Computed values

compound & space group & case & method & remark & result & observed \\
\hline
GaAlN2 & P3m1 & P3m1 order with 12% unlike pairs & DFT-LDA & doubtful: it includes the strain energy of another functional's geometry & formation energy -1.43 eV/atom & - \\
L10 MnPt & - & - & DFT-LDA & - & density of states within about 0.4 eV of the Fermi level 0.641 states/eV per atom; largest spin moment on one atom 3.350 μB & ordered moment 4.3 μB (for Mn, neutron diffraction) \\
AsIMg2 & #160 & - & PET-OMat-S+D3(BJ) (machine-learned potential) & - & lowest optical phonon at the zone centre (negative if imaginary) 41.41 cm⁻¹ & - \\
alpha-BW & - & -3% biaxial strain in the (001) plane, other dimensions held & DFT-LDA & - & mean distance to the nearest neighbour 2.030 Å; shortest distance from B to its first shell of neighbours 1.822 Å; longest distance from B to its first shell of neighbours 1.822 Å & - \\